First-principles data

With a search for surface states (r2SCAN), we obtain for MgBa₂AsP (C2/m) a computed part of the energy gap E_g taken up by surface states of 0.02 eV, a computed band gap narrowing due to occupied surface states of 0.02 eV and a computed extension of empty surface states into the gap from the conduction band edge of 0.00 eV.

Calculations on chalcopyrite silver aluminum ditelluride (face: (1 0 2)) with a search for surface states (r2SCAN+rVV10) yield a computed part of the energy gap E_g taken up by surface states of 0.31 eV, a computed band gap narrowing due to occupied surface states of 0.05 eV and a computed extension of empty surface states into the gap from the conduction band edge of 0.26 eV.

With a search for surface states (r2SCAN), we obtain for ZnCu₂SiTe₂S₂ (C2) (face: (1 0 1)) a computed part of the energy gap E_g taken up by surface states of 0.23 eV, a computed band gap narrowing due to occupied surface states of 0.00 eV and a computed extension of empty surface states into the gap from the conduction band edge of 0.23 eV.

Calculations on Al₃AgAs₂Te₂ (P-4m2) (face: (1 1 4)) with a search for surface states (r2SCAN) yield a computed part of the energy gap E_g taken up by surface states of 0.34 eV, a computed band gap narrowing due to occupied surface states of 0.00 eV and a computed extension of empty surface states into the gap from the conduction band edge of 0.34 eV.

Calculations on CdCu₂SiS₄ (Pmn2₁) (face: (0 1 0), atoms: as cut) with a search for surface states (r2SCAN) yield a computed part of the energy gap E_g taken up by surface states of 0.00 eV, a computed band gap narrowing due to occupied surface states of 0.00 eV and a computed extension of empty surface states into the gap from the conduction band edge of 0.00 eV.

With a search for surface states (r2SCAN), we obtain for CdIn4As4Se (Cm) (remark: may differ on a face or cut of like energy) a computed part of the energy gap E_g taken up by surface states of 0.00 eV, a computed band gap narrowing due to occupied surface states of 0.00 eV and a computed extension of empty surface states into the gap from the conduction band edge of 0.00 eV.

With a search for surface states (r2SCAN), we obtain for ZrMgN₂ (R-3m) a computed part of the energy gap E_g taken up by surface states of 0.13 eV, a computed band gap narrowing due to occupied surface states of 0.13 eV and a computed extension of empty surface states into the gap from the conduction band edge of 0.00 eV.

Calculations on orthorhombic zinc silicon nitride (Pna2₁) (face: (1 0 0), atoms: as cut) with a search for surface states (r2SCAN) yield a computed part of the energy gap E_g taken up by surface states of 3.50 eV, a computed band gap narrowing due to occupied surface states of 1.30 eV and a computed extension of empty surface states into the gap from the conduction band edge of 2.20 eV.

With a search for surface states (r2SCAN), we obtain for YAlO₃ (yttrium monoaluminate) (Pnma) (face: (1 2 1)) a computed part of the energy gap E_g taken up by surface states of 1.74 eV, a computed band gap narrowing due to occupied surface states of 0.59 eV and a computed extension of empty surface states into the gap from the conduction band edge of 1.15 eV.

With a search for surface states (r2SCAN+rVV10), we obtain for Al₂Cu₂Te₃Se (C2) (face: (1 0 1)) a computed part of the energy gap E_g taken up by surface states of 0.70 eV, a computed band gap narrowing due to occupied surface states of 0.03 eV and a computed extension of empty surface states into the gap from the conduction band edge of 0.66 eV.

Calculations on MoMg₃O₆ (R-3) (face: (0 1 2), atoms: as cut) with a search for surface states (r2SCAN) yield a computed part of the energy gap E_g taken up by surface states of 0.88 eV, a computed band gap narrowing due to occupied surface states of 0.47 eV and a computed extension of empty surface states into the gap from the conduction band edge of 0.41 eV.

With a search for surface states (r2SCAN), we obtain for CuAg₂PS₄ (Pmn2₁) (remark: may differ on a face or cut of like energy) a computed part of the energy gap E_g taken up by surface states of 0.00 eV, a computed band gap narrowing due to occupied surface states of 0.00 eV and a computed extension of empty surface states into the gap from the conduction band edge of 0.00 eV.